[rev-vdW-DF2] bare Re(0001), ordered monolayer of the amine C12H27N (R-NH2 → RNH2*, R = dodecyl), 5.08 molecules per nm², 1 per cell: number of gauche bonds in the tails = 0 per cell, mean number of bonds to the surface = 1 per molecule, bond length from the molecule's N to the surface's Re = 2.32 Å
[rev-vdW-DF2] bare tetragonal SrTiO3(001), TiO2-ended, ordered monolayer of the thiol C12H26S (R-SH → RS* + H*, R = dodecyl, H* on a surface anion), surface density 3.3 molecules per nm², 1 in each cell: number of gauche bonds in the tails = 0 per cell, mean number of bonds to the surface = 1 per molecule, bond length from the molecule's S to the surface's Ti = 2.35 Å
[rev-vdW-DF2] bare rutile SnO2(110), ordered monolayer of the carboxylic acid C12H25NO2 (R-COOH → RCOO* + H*, R = 11-aminoundecyl, H* on a surface anion), 4.66 molecules per nm², 2 per cell (remark: sensitive to the slab's thickness; not every molecule is bonded to the surface; protons moved, so the layer isn't quite the equation's product): number of gauche bonds in the tails = 0 per cell, mean number of bonds to the surface = 1 per molecule, mean bond length from the molecule's O to the surface's Sn = 2.17 Å
[rev-vdW-DF2] bare (10-10)-oriented AlN surface, ordered monolayer of the phosphonic acid C6H6F9O3P (R-PO(OH)2 → RPO3H* + H*, R = 1H,1H,2H,2H-perfluorohexyl, H* on a surface anion), surface density 2.16 molecules per nm², 1 in each cell (remark: protons moved, so the layer isn't quite the equation's product): number of gauche bonds in the tails = 0 per cell, mean number of bonds to the surface = 2 per molecule, mean bond length from the molecule's O to the surface's Al = 1.77 Å
[rev-vdW-DF2] clean wz-ZnO(10-10) surface, ordered monolayer of the sulfonic acid C8H18O3S (R-SO3H → RSO3* + H*, R = octyl, H* on a surface anion), surface density 2.39 molecules per nm², 2 in each cell: number of gauche bonds in the tails = 0 per cell, mean number of bonds to the surface = 2 per molecule, mean bond length from the molecule's O to the surface's Zn = 2.01 Å
[rev-vdW-DF2] (111) face of bare palladium, ordered monolayer of the phosphonic acid C18H39O3P (R-PO(OH)2 → RPO3H* + ½ H2, R = octadecyl), surface density 3.81 molecules per nm², 1 in each cell (remark: r2SCAN+rVV10's magnetism here may be an artefact): number of gauche bonds in the tails = 0 per cell, mean number of bonds to the surface = 2 per molecule, mean bond length from the molecule's O to the surface's Pd = 2.13 Å